Simulation summary

According to r²SCAN, NbAu3 in P4/mmm, No. 123 has a formation energy from the elements of -0.13 eV atom⁻¹. At the optB88-vdW level, Au2InO4 in I4_1/a, No. 88 (in the Cu2InO4 lattice) shows a density of states within about 0.4 eV of the Fermi energy of 0.411 states/eV per atom. According to PET-MAD-S 1.6 (machine-learned potential), LaPtP in I41md has a minimum optical phonon frequency ω_min at the Γ point (imaginary modes negative) of 63.96 cm^-1. At the MACE-MPA-0 (machine-learned potential) level, Ca2Pd2Sn in Immm shows a formation energy from the elements of -0.78 eV atom⁻¹. At the rev-vdW-DF2 level, Y2ZrP3 in I4/mmm, No. 139 (under biaxial strain of +1% in the (001) plane) shows a minimum optical phonon frequency ω_min at the Γ point (imaginary modes negative) of 103.3 cm^-1. At the HSE06 level, Cd5STe3Se in P1, No. 1 shows a mean bond length at the Se site for 4-fold coordination of 2.677 Å. According to LDA, Na2SnCl4F2 in C2/m, No. 12 (remark: doubtful: it includes the strain energy of another functional's geometry) has a ΔE_mix vs. P-31m Na2SnF6 and P-31m Na2SnCl6 of 10.27 meV atom⁻¹. According to HSE06, Mg2PdNi in P4/mmm, No. 123 (remark: doubtful) has an average electron speed at the Fermi level of 7.438 10⁵ m/s. According to r²SCAN+rVV10, VCuNi in P-6m2, No. 187 has a volume of 11.6 Å³/atom. At the PBEsol level, FeCd2Ag in P4/mmm (+3% biaxial strain in the (001) plane) shows a minimum optical phonon frequency ω_min at the Γ point (imaginary modes negative) of 89.04 cm^-1. At the optB88-vdW level, AlB2-type MnB2 in P6/mmm, No. 191 (+3.38% [0001]/[11-20] shear strain) shows a magnetic moment per atom of 0.00 Bohr magnetons per atom. Experiment gives unstrained MnB2 (AlB2 type, P6/mmm) a saturation moment per atom of 0.0833 μB (bulk magnetic measurements). According to HSE06, Au2AgZn in P4/mmm (at 16 GPa) has a calculated energy gap of 0.00 eV.